We ran derived from r2SCAN and from the RPA on the volume (on r2SCAN's orbitals) on orthorhombic InMg2N4Sb (space group Pmn21) and found that its relative contraction on going to the RPA is 0.3 %.